{"compound": "Mo4MgGeC2", "space_group": "P-6m2", "method": "PBEsol", "E_form [eV per atom]": -0.1}
{"compound": "ClSbSr2", "space_group": "R-3m, No. 166", "method": "HSE06", "E_form [eV per atom]": -1.7}
{"compound": "IrMoNbTi", "space_group": "F-43m, No. 216", "method": "PBEsol", "E_form [eV per atom]": -0.5}
{"compound": "AuBa2ClO2", "space_group": "R-3m, No. 166", "method": "N12", "remark": "doubtful: it includes the strain energy of another functional's geometry", "E_form [eV per atom]": -2.0}